Simulation summary

sodium dineptunate (P2_1/c, monoclinic) | r²SCAN | formation enthalpy -2.8 eV/atom; vs experimental value: Na2Np2O7 (phase not stated): formation enthalpy -2894 kJ/mol (298.15 K)
tribarium tungstate (Fm-3m, cubic) | r²SCAN | formation enthalpy -2.8 eV/atom
RhSi3P3 (P2_1, monoclinic) | r²SCAN | formation enthalpy -0.5 eV/atom
IrTa2Si2 (C2/m, monoclinic) | r²SCAN | formation enthalpy -0.6 eV/atom
ZrCu2TeSeS (C2/m, monoclinic) | r²SCAN | formation enthalpy -0.8 eV/atom
C4H5NO2S2 (P2_12_12_1, orthorhombic) | r2SCAN+rVV10 | formation enthalpy -0.3 eV/atom
potassium metaantimonate (Fd-3m, cubic) | r²SCAN | formation enthalpy -1.8 eV/atom
RhPoAt (C2/m, monoclinic) | r2SCAN+rVV10 | formation enthalpy -0.2 eV/atom
C15H15I2NO4S2 (P-1, triclinic) | r2SCAN+rVV10 | formation enthalpy -0.1 eV/atom
FrMnP (P4/nmm) | r2SCAN+rVV10 | formation enthalpy -0.6 eV/atom
Cu3PdLa2Ge4 (P-4m2, tetragonal) | r²SCAN | formation enthalpy -0.6 eV/atom
In2Sr3N4 (C2/c, monoclinic) | r²SCAN | formation enthalpy -0.5 eV/atom